{"compound": "trigonal Nb2TaSiC4", "space_group": "P3m1", "system": "neutral C self-interstitial (C_i), 32-atom host supercell", "method": "DFT-LDA", "DOS within ~0.4 eV of EF [states/eV per atom]": 0.365}